Simulation summary

| crystal | space group | theory | mass density [g/cc] | mean NN distance [Å] | a [Å] | c [Å] | average distance from the Al site to its 6 nearest neighbors [Å] |
|---|---|---|---|---|---|---|---|
| Sc$_{2}$AlP$_{3}$ | #187 | r2SCAN | 3.168 | 2.624 | 3.681 | 9.374 | 2.588 |